compound; space group; case; functional; calculated largest gap near EF [eV]; calculated energy gap between occupied and unoccupied states [eV]
ordered Hg0.25Zn0.75Te; Pmn21, #31; Ag atom occupying a Hg lattice site, substitution level 1/4; GGA-PBEsol; 0.727; 0.000